Compound & Symmetry & Case & Functional & Remark & Result \\
\hline
CH3CCCCH2 adsorbed on Mo(110) & - & - & rev-vdW-DF2 & - & closest C(ads)–Mo(surf) contact 2.12 Å; maximum C–C bond distance in the adsorbate 1.51 Å \\
rhombohedral antimony telluride & - & Sb-site C & HSE06 & an unsure finite-size correction; spin-orbit coupling matters here, and is left out; a charge may not be stable; this method missed its lab check & (+/0) CTL above the VBM 0.12 eV; (+/0) CTL below the CBM 0.31 eV; (0/-) CTL above the VBM 0.25 eV; (0/-) CTL below the CBM 0.18 eV \\
dissociative electron capture by gaseous SiI₂ to give SiI⁻ and atomic iodine & - & - & B2GP-PLYP-D3(BJ)//ωB97X-D3(BJ) & not checked against measurements & thermodynamic threshold (T = 0 K) 1.40 eV \\
wurtzite AlN & P63mc & interstitial Li, in the lowest form on its migration path & PBEsol & not checked against measurements & V_rel (q = +1, EF = VBM) 4.3 Å³; defect relaxation volume in charge state +1 at EF = E_CBM 10.9 Å³ \\
scandium-doped bulk GaN in the graphite-like hexagonal phase (sheets held planar, 16.7% total doping on a cation basis, alternating doped and undoped sheets) & - & Ga₄₀Sc₈N₄₈ cell at its equilibrium lattice parameters & LDA & the same calculation in HSE06 missed its lab check & calculated Eg (counting any defect levels) 1.40 eV \\
amorphous In-Ga-Zn oxide (In:Ga:Zn = 5:1:6) & - & Zn atom (bonded to 4 O; 3.57 Å from the defect) at an O vacancy holding one H (charge +1; as H on metal; the missing O was bonded to 1 In, 1 Ga and 2 Zn; nearest metals Ga at 1.8 Å, Zn at 2.0 Å, In at 2.1 Å, Zn at 2.7 Å and Zn at 3.0 Å) & LAK on r2SCAN geometries & such values missed their lab check; a learned potential made the glass & nuclear quadrupole coupling constant C_Q of ⁶⁷Zn 8.5 MHz \\
Si(001) surface with a 2×1 surface unit cell and H termination & - & reaction Si3H8(g) + H* → SiH3* + Si2H6(g) (exchange with a surface group; the molecule's Si atom gives one of its own H atoms to the leaving group, and takes the surface's) at a surface Si atom, periodic surface cell, 2.36 nm² & ωB97M-V//r2SCAN+rVV10 with a CCSD(T) cluster correction & not checked against measurements & energy barrier measured from the adsorbed state 2.02 eV; saddle-point energy relative to the separated reactants 1.43 eV; reverse barrier from the adsorbed products 2.07 eV; max(Ej − Ei) over all states i and later states j of the reaction path, including the desorbed state 2.02 eV \\
AlH(N(CH₃)₃) on the Al-termination of Al₃Ti(110) & - & - & RPBE//rev-vdW-DF2 & the same calculation in rev-vdW-DF2 missed its lab check & formation energy referenced to solid Al and gas-phase CH₄, NH₃ and H₂ 2.84 eV \\
beta-gallium oxide & C2/m, #12 & Ga-site Tc, Ga site, CN = 6 (O), d_avg = 2.00 Å, M = 2 μB (q = +2), 3 μB (q = +1) & HSE06 & - & configuration coordinate displacement ΔQ for the +2/+1 transition 1.78 amu^½ Å; maximum atomic displacement between charge states +2 and +1 0.11 Å \\
isolated K adatom on an unsupported hBN monolayer & - & - & r2SCAN+rVV10 & a further charge may be stable & stable charge state at midgap Fermi level 1 e \\
alpha-phase Al₂O₃ with a clean exposed (0001) plane & - & ordered monolayer of the phosphonic acid C11H25O4P (R-PO(OH)2 → RPO3H* + H*, R = 11-hydroxyundecyl, H* on a surface anion) & BEEF-vdW on rev-vdW-DF2 geometries & this kind of calculation missed its lab check; at one density or more, protons moved, so the layer isn't quite the equation's product; at one density or more, includes a rearrangement of the surface & grafting density giving the lowest per-molecule energy (of 2.56, 3.41 and 5.11) 2.56 molecules/nm² \\
amorphous InGaZnO4 (cooled at 270 K/ps) & - & O atom (neighbours Zn at 1.98 Å (which has 4 O), Zn at 1.98 Å (5 O), In at 2.08 Å (4 O), Zn at 2.19 Å (4 O); 3.14 Å from the defect) at an O vacancy holding one H (charge -1; as H on metal; the missing O was bonded to 2 In and 1 Ga; nearest metals Ga at 1.6 Å, In at 2.1 Å, In at 2.7 Å, Ga at 3.5 Å and Ga at 3.6 Å) & HSE06 on r2SCAN geometries & such values missed their lab check; a learned potential made the glass; it may ionize in a larger cell; metals trap two of the electrons, and in HSE06 such forms are almost never as stable as charge +1 & ¹⁷O NMR quadrupolar coupling parameter C_Q -3.40 MHz; asymmetry parameter of the nuclear quadrupole interaction 0.62 \\
aqueous-phase [In(C₆H₅N₃)(H₂O)₅]3+ & - & octahedral, singlet, ligand bound by 1 ring N, protonated at ring N; ligand, in any protonation state: benzotriazole & B3LYP-D4/C-PCM with no outer waters & - & O–H bond length for the most positively charged H 0.974 Å; ZPVE 613.0 kJ mol⁻¹; coordination number of the In center 6 \\
clean ruthenium (0001) surface & - & tetrakis(ethylmethylamido)hafnium adsorbed on a full inhibitor layer of acetic acid (bound by AcOH → C2H3O2* + ½ H2; 7.6 per nm²), less one molecule per cell,, simulation cell cross-section 1.57 nm² & rev-vdW-DF2//r2SCAN+rVV10 & not checked against measurements & ΔE_ads for the molecularly adsorbed state (negative = stable) -0.60 eV \\
the gas-phase ion-pair formation e⁻ + TiCl3(O2CH) → TiCl3⁻ + O2CH⁺ (rearranged) + e⁻ & - & - & PBE0-D3(BJ)//ωB97X-D3(BJ) & not checked against measurements & thermodynamic threshold (T = 0 K) 9.42 eV \\
the gas-phase dissociative ionization e⁻ + AlMe3(CO) → AlMe2(CO)⁺ + CH3 + 2 e⁻ & - & - & ωB97M-V//ωB97X-D3(BJ) & not checked against measurements & thermodynamic threshold (T = 0 K) 9.24 eV \\
Si(001) surface with a 2×1 surface unit cell and Cl termination & - & neutral Bi atom on Si's site, periodic surface cell, 2.36 nm² & HSE06-D3(BJ)//r2SCAN+rVV10 & r2SCAN+rVV10 missed its lab check; its electronic state is in doubt & E_seg, 9th → 1st (outermost) layer (negative if favorable) -0.07 eV; E_seg, 9th → 2nd layer (negative if favorable) -0.21 eV; segregation energy from layer 9 to layer 3 (between dimer rows), negative if favorable -0.15 eV; segregation energy from the ninth to the third atomic layer (under a dimer row), negative if favourable 0.05 eV; energy change on moving the atom from the ninth to the fourth layer, between dimer rows -0.18 eV; E_seg(9→4), site below a dimer row, negative = favourable 0.11 eV \\
Si–N bond cleavage by F⁻ in the silicon nitride cluster model Si(NH₂)F₂-NHSiH₃ in aqueous solution & - & 3 added explicit waters, c(etchant) = 1 mol/L, along the associative path & DLPNO-CCSD(T)/CBS//B3LYP-D4 plus ωB97M-V/SMD solvation & this method missed its lab check & Gibbs free energy of the third intermediate (adduct) relative to the separated reactants at 25 °C -11.6 kJ mol⁻¹; G(TS4) − G(separated reactants) for Si–F bond formation at 25 °C 24.9 kJ mol⁻¹; free energy of the adduct INT4 relative to the isolated reactants at 25 °C -11.6 kJ mol⁻¹; Gibbs free energy of the fifth intermediate (adduct) relative to the separated reactants at 25 °C 12.5 kJ mol⁻¹; Gibbs energy of the sixth transition state relative to the separated reactants (H transfer, 25 °C) 22.6 kJ/mol; free energy of the sixth intermediate, an adduct, with respect to the isolated reactants at 25 °C 19.0 kJ mol⁻¹ \\
AlCl3 adsorbed on α-quartz SiO2(10-10) with 7.6 vicinal silanols per nm² & - & molecular adsorbate, areal density 0.76 nm⁻² & RPBE-D3//r2SCAN+rVV10 & the same calculation in r2SCAN+rVV10 missed its lab check; counts from the monomer, though the vapour can be largely dimers & adsorption energy, negative when adsorption is favourable -1.42 eV \\
Cl substituting for Ni at the Σ5 (310)[001] symmetric tilt grain boundary in NiAl with the CsCl structure & - & 1 solute atom per 0.78 nm² & r2SCAN & not checked against measurements; the host has moments that may be an artifact & Rice-Wang strengthening energy per solute atom (positive = strengthening, negative = embrittling), solute in its most stable site on either fracture surface -4.21 eV; change in work of separation per unit area (solute at its most stable site on either fracture surface) -0.87 J m-2; ΔE_seg,surf vs substitutional site in bulk NiAl, most stable site on either fracture surface, negative if bound -6.22 eV \\
gaseous InMe2(NiPr2)⁻ & - & doublet, anion of: (diisopropylamido)dimethylindium & ωB97X-D3(BJ) & - & Hirshfeld partial charge on indium 0.17 e; Hirshfeld charge per methyl ligand -0.34 e; Hirshfeld charge on the diisopropylamido ligand -0.49 e; Hirshfeld Nα − Nβ for the In atom 0.68; Hirshfeld spin population on each methyl ligand 0.1; Hirshfeld spin population on the diisopropylamido ligand 0.13 \\
fluorinated (111) surface of bixbyite In₂O₃ with 3.4 bridging F atoms per nm², following adsorption of 4.5 HF per nm² & - & 1.78 nm^2 surface supercell & r2SCAN+rVV10 & a rebuilt layer, which a real surface needn't reach; from a provisional projection & bond-averaged F-In ICOHP for added F atoms with In coordination number 1 -4.83 eV; ICOBI-derived mean bond order of F–In bonds formed by added F having 1 In in the first coordination shell 0.48 \\
Ga dangling bond (backed by three As) with added H near the interface of HfO2 on GaAs(110) & - & 0.9 Å deep in GaAs from interface 2, the bottom (110) face of GaAs in contact with HfO₂ & HSE06 & one site in one model; shallow levels aren't counted; a lower structure may be missing & lowest-energy charge state over the entire GaAs bandgap 0.00 e \\
removal of one fluorine atom from an isolated SO₂F molecule to leave SO₂ & - & - & r2SCAN-D4//ωB97X-D3(BJ) & not checked against measurements & BDE at 0 K 2.16 eV \\